Calculated properties

Compound & Symmetry & Theory & Closest Fe–Co contact distance [Å] & Closest Co–In contact distance [Å] \\
\hline
tetragonal FeCo$_{5}$In$_{4}$ & P4/mmm & r²SCAN & 2.52 & 2.67 \\